Simulation summary

Calculations on tetragonal In2PAs (P-4m2) with GFN1-xTB (tight binding) yield a cell volume per atom of 27.3 Å³/atom.
With PBE, we obtain for monoclinic Ti3HfO8 (Cm) (-2.25% biaxial strain in the (001) plane) a cell volume per atom of 12.7 Å³/atom.